DFT results

α-cristobalite SiO2(101) with 4.9 single silanols per nm², band of the antisymmetric deformation of CH3 bonded to Hf (2 modes per cell) at the reacting site after the step O-H* + HfCp2Me2 → O-Hf(C5H5)2Me* + CH4, 1.6 nm² cell by PBEsol (remark: not checked against measurements; the product may have lower forms) => infrared intensity (per cell, field normal to the surface) 3.7 km/mol